Simulation summary

Sc4Ru2GaSn in R-3m
functional: r2SCAN
imaginary part of the interband dielectric function at 0.5 eV: 34
imaginary part of the interband dielectric function at 0.75 eV: 34
imaginary part of the interband dielectric function at 1 eV: 42
imaginary part of the interband dielectric function at 1.25 eV: 22
imaginary part of the interband dielectric function at 1.5 eV: 17
imaginary part of the interband dielectric function at 2 eV: 12

Au4Ba3Mg2Zn2 in P-3m1, No. 164
functional: r2SCAN
imaginary part of the interband dielectric function at 3 eV: 3.8
imaginary part of the interband dielectric function at 5 eV: 5.1

Ge2Ni2Tm in I4/mmm, No. 139
functional: r2SCAN
imaginary part of the interband dielectric function at 3 eV: 10
imaginary part of the interband dielectric function at 5 eV: 8.6

CaMg2Pd4Sn in R-3m, No. 166
functional: r2SCAN
imaginary part of the interband dielectric function at 3 eV: 9.6
imaginary part of the interband dielectric function at 5 eV: 4.9